According to HSE06+D3(BJ), H2GaBr5 [P1] has a volume of 27.0 Å3/atom.
At the DFT-HSE06 level, BiTeO [I4/mmm] (remark: doubtful) shows a theoretical lowest direct band-gap energy E_dir of 0.921 eV.
According to DFT-HSE06, Ni2AuIn [P4/mmm] has a polycrystalline shear modulus in the Voigt-Reuss-Hill approximation of 66.56 GPa, a Young's modulus (Voigt–Reuss–Hill average) of 174.9 GPa, a Hill-averaged Poisson ratio of 0.314, a speed of sound (longitudinal, polycrystalline) of 4.452 km s⁻¹, a transverse wave speed c_T in a polycrystalline solid of 2.318 km s⁻¹ and a Debye characteristic temperature from elastic data of 317.5 K.
At the DFT-PBEsol level, MgRhZn [Amm2] ((100) in-plane biaxial strain of +1%) shows an electronic DOS in a window of about ±0.2 eV centered on the Fermi energy of 0.256 states/eV per atom, an energy relative to the unstrained structure of 2.128 meV atom⁻¹ and an avg. in-plane stress (+ = tension) of 2.293 GPa.
According to PET-MAD-S 1.6 (machine-learned potential), Cs2AlF5 [P4/mmm] has a formation energy of -3.53 eV atom⁻¹.
According to DFT-PBEsol, Au2AlAsS4 [P1] has an electron effective mass m* of 1.50 m_e.
According to DFT-r2SCAN, Cu7Co [Fm-3m] (in the unit cell of Rh7Co) has a lowest zone-centre optic mode frequency (negative when imaginary) of 90.06 cm⁻¹.
At the DFT-PBEsol level, Li3ScAs2 [P-3m1] shows an electronic DOS in a window of about ±0.2 eV centered on the Fermi energy of 0.067 states/eV per atom, a polycrystalline shear modulus in the Voigt-Reuss-Hill approximation of 49.70 GPa, a Young's modulus (Voigt–Reuss–Hill average) of 117.2 GPa, a stiffness matrix element C11 of 135.6 GPa, a stiffness matrix element C12 of 29.38 GPa and a stiffness matrix element C13 of 25.86 GPa.
At the DFT-HSE06 level, zinc tin arsenide (ZnSnAs2) [R3m] shows a formation energy of -0.23 eV atom⁻¹. In the lab, ZnSnAs2 (I-42d) shows a formation enthalpy of -58.6 kJ/mol.
According to DFT-PBEsol, InMgF3 [Pm-3m] has a bulk modulus K of 76 GPa.
According to MACE-MPA-0 (machine-learned potential), lead metasilicate (PbSiO3) [Pm-3m] has a formation energy of -1.88 eV atom⁻¹. In the lab, PbSiO3 (phase not stated) shows a formation enthalpy of -1145.7 kJ/mol, or -2.3749 eV/atom (298 K).
At the PET-OMat-S+D3(BJ) (machine-learned potential) level, Sn3Si2Ge [Imm2] ((001) in-plane biaxial strain of -1%) shows an energy relative to the unstrained structure of 1.495 meV atom⁻¹ and an avg. in-plane stress (+ = tension) of -0.903 GPa.